Calculated properties

Task: estimate the r²SCAN result for the (100) face of Ge2Mo in Pnma (t_film = 12.6 Å).
Answer: workfunction 4.88 eV

Task: estimate the DFT-LDA result for the (100) face of monoclinic CoGe (t_film = 11.4 Å).
Answer: workfunction 4.33 eV

Task: estimate the RPBE result for the (010) surface of Ta3CN2 in Amm2 (18.4 Å film).
Answer: workfunction 4.06 eV

Task: estimate the PBE+D3(BJ) result for a 2D sheet of NbSe4W in C2/m (1-layer).
Answer: workfunction 5.31 eV

Task: estimate the GGA-PBEsol result for the (100) face of Cu2Ge2HfTi in I4mm (t_film = 7.4 Å).
Answer: workfunction 4.43 eV

Q: What does GGA-PBEsol give for the (110) face of W (t_film = 6.7 Å)?
A: The workfunction is 4.92 eV.
Measurements on it find a work function of 5.44 eV (single crystal, (110) face, measured with Sr atomic beam, hot surface, surface ionisation).

Task: estimate the GGA-PBE result for the (010) face of FeB-type SiTi in Pnma (t_film = 7.2 Å).
Answer: workfunction 3.94 eV

Q: What does GGA-PBEsol give for a slab model of the (11-20) surface of LiPt (film thickness ~8 Å)?
A: The workfunction is 3.92 eV.